Computed values

Crystal, Space group, Case, Method, Result
intermetallic HfTiGa2, "P4/mmm, #123", -, r²SCAN, resistivity–mean free path product in the basal plane 8.684 10⁻¹⁶ Ω m²; ρ_0 × λ (∥ c) 12.47 10⁻¹⁶ Ω m²
intermetallic VAgZn2, "P4/mmm, #123", -, r²SCAN, resistivity–mean free path product in the basal plane 11.53 10⁻¹⁶ Ω m²; ρ_0 × λ (∥ c) 14.63 10⁻¹⁶ Ω m²
intermetallic TaRhAu2, "P4/mmm, #123", lattice parameters set to TaRhNi2 values, r²SCAN, resistivity–mean free path product in the basal plane 7.538 10⁻¹⁶ Ω m²; ρ_0 × λ (∥ c) 7.703 10⁻¹⁶ Ω m²
Nb2Mo, I4/mmm, -, r²SCAN, resistivity–mean free path product in the basal plane 5.657 10⁻¹⁶ Ω m²; ρ_0 × λ (∥ c) 8.249 10⁻¹⁶ Ω m²
SrGaSi (strontium gallium silicide), "P-6m2, #187", -, r²SCAN, resistivity–mean free path product in the basal plane 16.82 10⁻¹⁶ Ω m²; ρ_0 × λ (∥ c) 35.01 10⁻¹⁶ Ω m²
Nb2AlN (niobium aluminum nitride), "R-3m, #166", -, r²SCAN, resistivity–mean free path product in the basal plane 10.81 10⁻¹⁶ Ω m²; ρ_0 × λ (∥ c) 33.29 10⁻¹⁶ Ω m²
intermetallic Y3RuNi2, "P4/mmm, #123", -, GGA-PBEsol, resistivity–mean free path product in the basal plane 15.67 10⁻¹⁶ Ω m²; ρ_0 × λ (∥ c) 10.18 10⁻¹⁶ Ω m²; VRH Poisson's ratio 0.315; polycrystalline longitudinal sound velocity 4.710 km/s; polycrystalline transverse sound velocity 2.450 km/s; Debye characteristic temperature from elastic data 307.7 K
intermetallic Ca3Mg2Al, "P4/mmm, #123", -, GGA-PBEsol, resistivity–mean free path product in the basal plane 13.89 10⁻¹⁶ Ω m²; ρ_0 × λ (∥ c) 15.53 10⁻¹⁶ Ω m²; VRH Poisson's ratio 0.270; polycrystalline longitudinal sound velocity 5.211 km/s; polycrystalline transverse sound velocity 2.926 km/s; Debye characteristic temperature from elastic data 318.5 K
Pd, Fm-3m, -1.5% biaxial strain in the (111) plane, optB86b-vdW, resistivity–mean free path product in the basal plane 3.820 10⁻¹⁶ Ω m²; ρ_0 × λ (∥ c) 4.941 10⁻¹⁶ Ω m²; strain energy per atom 6.021 meV per atom; mean in-plane normal stress in the tension-positive convention -4.713 GPa
ScHfCuZn, P4mm, -, GGA-PBEsol, resistivity–mean free path product in the basal plane 15.44 10⁻¹⁶ Ω m²; ρ_0 × λ (∥ c) 9.433 10⁻¹⁶ Ω m²; VRH Poisson's ratio 0.343; polycrystalline longitudinal sound velocity 4.271 km/s; polycrystalline transverse sound velocity 2.090 km/s; Debye characteristic temperature from elastic data 271.6 K
PdNiCuSi, I-4m2, -, GGA-PBEsol, resistivity–mean free path product in the basal plane 11.15 10⁻¹⁶ Ω m²; ρ_0 × λ (∥ c) 5.972 10⁻¹⁶ Ω m²
intermetallic Ir2RhCu, "P4mm, #99", -, r²SCAN, resistivity–mean free path product in the basal plane 6.458 10⁻¹⁶ Ω m²; ρ_0 × λ (∥ c) 8.849 10⁻¹⁶ Ω m²
intermetallic Y4AgIn, "P4/mmm, #123", -, GGA-PBEsol, resistivity–mean free path product in the basal plane 15.88 10⁻¹⁶ Ω m²; ρ_0 × λ (∥ c) 64.80 10⁻¹⁶ Ω m²; VRH Poisson's ratio 0.279; polycrystalline longitudinal sound velocity 3.977 km/s; polycrystalline transverse sound velocity 2.201 km/s; Debye characteristic temperature from elastic data 243.7 K
intermetallic HfNb3, "P4/mmm, #123", -, r²SCAN, resistivity–mean free path product in the basal plane 4.838 10⁻¹⁶ Ω m²; ρ_0 × λ (∥ c) 4.237 10⁻¹⁶ Ω m²
intermetallic AgPd, "P3m1, #156", -, GGA-PBEsol, resistivity–mean free path product in the basal plane 7.387 10⁻¹⁶ Ω m²; ρ_0 × λ (∥ c) 16.76 10⁻¹⁶ Ω m²
intermetallic HfZrZnAg, "P4mm, #99", lattice parameters set to HfZrAuAg values, r²SCAN, resistivity–mean free path product in the basal plane 15.70 10⁻¹⁶ Ω m²; ρ_0 × λ (∥ c) 57.79 10⁻¹⁶ Ω m²